Computed values

With HSE, we obtain for Fe<sub>Zn</sub> in orthorhombic ordered Mg<sub>0.5</sub>Zn<sub>0.5</sub>O (Pmc2<sub>1</sub>, No. 26) (chemically ordered alloy) (remark: this method missed its lab check on levels) a full width at half maximum of the emission band at 300 K for hole capture at charge 0 of 0.69 eV.
With ωB97M-V/C-PCM//B3LYP-D4 with no outer waters, we obtain for the ligand substitution [VO(H<sub>2</sub>O)<sub>5</sub>]²⁺ + H<sub>3</sub>SiO<sub>4</sub>⁻ ⇄ [VO(H<sub>3</sub>SiO<sub>4</sub>)(H<sub>2</sub>O)<sub>4</sub>]⁺ + H<sub>2</sub>O in aqueous medium (ligand, in any protonation state: silicate) (remark: the same calculation in ωB97M-V/SMD missed its lab check) a decadic logarithm of the complexation constant at 25 °C of 26.3.
With HSE06 on r2SCAN geometries, we obtain for an O atom (bonded to 2 Ga and 1 Zn at 1.85 to 2.10 Å) in amorphous phase of In-Ga-Zn-O with 1:3:6 cation stoichiometry (undefected host, quenched structure no. 8) (remark: such values missed their lab check; a learned potential made the glass; the sign means little, as η is near 1) a ¹⁷O NMR quadrupolar coupling parameter C_Q of 5.82 MHz.
With HSE06 on r2SCAN geometries, we obtain for an O atom (bonded to 2 In and 1 Ga; 3.82 Å from the defect) at an O vacancy with one H 3.6 Å away (charge -1; as H on metal; the missing O was bonded to 2 In and 1 Zn; the metals nearest to the vacant site are In at 1.6 Å, In at 2.1 Å, In at 2.2 Å, Zn at 2.6 Å and Zn at 3.1 Å) in amorphous In-Ga-Zn oxide (In:Ga:Zn = 3:1:1) (remark: such values missed their lab check; a learned potential made the glass; it may ionize in a larger cell; metals trap two of the electrons, and in HSE06 such forms are almost never as stable as charge +1) a ¹⁷O NMR quadrupolar coupling parameter C_Q of 5.72 MHz.
With r²SCAN, we obtain for an H atom (neighbours Ga at 1.67 Å (which has 2 O), Zn at 1.84 Å (3 O); nearest O at 2.73 and 2.77 Å) at an O vacancy holding two H (charge 0; as two H on metals; the missing O was bonded to 1 In, 1 Ga and 2 Zn; nearest metals Ga at 1.6 Å, Zn at 1.9 Å, In at 2.5 Å, Zn at 2.7 Å and Zn at 3.4 Å) in amorphous phase of In-Ga-Zn-O with 4:2:3 cation stoichiometry (remark: such values missed their lab check, which had only other elements; a learned potential made the glass) a ²H C_Q of 0.049 MHz and an electric-field-gradient (EFG) asymmetry η of 0.54.
With TASK on r2SCAN geometries, we obtain for CdTe (F-43m) with Na on 3.12% of the Cd sites (4.5×10²⁰ cm⁻³) (periodic array of neutral dopants, at the undoped r2SCAN+rVV10 lattice, no spin-orbit coupling) (remark: not checked against measurements) a rigid-band E<sub>V</sub> − E<sub>F</sub> of the undoped host at the same hole density of 0.127 eV and a rigid-band DOS at E<sub>F</sub> of the host at the same p-type carrier concentration of 5.4e+21 per eV per cm³.
Calculations on the aqueous cleavage of the Si-C bond of SiH-CH2 at a corner of the cage Si4(CH2)6, whose other corners bear H (a cluster model of SiC) by water (3 further explicit waters, in pure water, associative path) with ωB97M-V/C-PCM//B3LYP-D4 (remark: this method missed its lab check; in ωB97M-V/SMD it lies below a neighboring minimum, so is no barrier from that side) yield a ΔG<sub>TS1</sub> vs. isolated reactants (Si–O bond making plus 2 H transfers, T = 25 °C) of 195.4 kJ/mol.
Calculations on the Σ3 [1-10] symmetric tilt boundary on (111) planes in RhAl with the CsCl structure (pulled along its normal at 0 K with the lateral lattice held, 28-site bicrystal 4.2 Å across at its narrowest with boundaries 12 Å apart, 450 eV cutoff, strain counted from the clean bicrystal's length) with r²SCAN yield a distance between the Al-Rh neighbours that the load stretches most (at 0% strain) of 2.71 Å and a largest void radius at 0% strain (measured to the nearest nucleus) of 2.1 Å.
With r2SCAN molecular dynamics, we obtain for the recoil ejection of Zn from the surface of chlorine-modified wurtzite ZnO(10-10) (formerly bare, O substituted by 2 Cl, 1.5 per nm²) (kick along the outward normal to Zn, 2 Zn-O and 2 Zn-Cl bonds to the surface, 2.85 Å below the highest atom, 1.34 nm² cell at 0 K, one trajectory at 13.85 eV recoil) a ΔPE at 8.43 fs of 1.06 eV, a ΔPE at 17.53 fs of 2.31 eV, a ΔPE at 25.57 fs of 2.04 eV, a ΔPE at 35.45 fs of 2.45 eV, a ΔPE at 45.85 fs of 4.09 eV and a ΔPE at 55.38 fs of 4.99 eV.
Calculations on the gas-phase proton-transfer reaction WCl<sub>4</sub>I + HI → WCl<sub>3</sub>I<sub>2</sub> + HCl with CCSD(T)//ωB97X-D3(BJ) (remark: the same calculation in ωB97M-V missed its lab check on transition metals' reaction enthalpies; strong spin-orbit coupling is left out) yield a ΔH<sub>r</sub>(T = 298 K) of -5.9 kJ/mol.
Calculations on one H2 molecule in Si<sub>32</sub>C<sub>16</sub>O<sub>48</sub>H<sub>32</sub> model of organosilicate glass (SiCOH) in which one bridge in four is CH<sub>2</sub> (at one cell's bottleneck, in a ring of 8 Si, 2 C and 6 O atoms, centred 2.17 Å from the nearest atom of the undisturbed glass, closest contact H to H 2.06 Å, at the transition state) with r2SCAN+rVV10 (remark: the glass is a bond-switching model) yield a net AIM charge on the molecule of 0.00 e, a molecular bond distance d<sub>mol</sub> of 0.738 Å, a displacement of the most displaced atom of the amorphous host of 0.30 Å and an E<sub>strain</sub> (glass) of 0.08 eV.
With r²SCAN, we obtain for an H atom (neighbours Zn at 1.56 Å (which has 3 O); nearest O at 2.57 and 2.69 Å) at an O vacancy holding one H (charge -1; as H on metal; the missing O was bonded to 1 In, 1 Ga and 1 Zn; nearest metals Ga at 1.6 Å, In at 1.9 Å, Zn at 1.9 Å, Ga at 3.2 Å and In at 3.5 Å) in amorphous InGaZnO<sub>4</sub> quenched at 3 K/ps (remark: such values missed their lab check, which had only other elements; a learned potential made the glass; metals trap two of the electrons, and in HSE06 such forms are almost never as stable as charge +1; includes a lasting rearrangement of the glass) a ²H C_Q of 0.061 MHz and an electric-field-gradient (EFG) asymmetry η of 0.09.